## Ta in Im-3m, randomly placed Zr atoms on Ta sites, 3.0 per 100 lattice sites
GGA-PBEsol results
shortest distance from Zr to the nearest Zr: 2.91 Å
shortest distance from Zr to the nearest Ta: 2.86 Å
shortest distance from Ta to the nearest Ta: 2.74 Å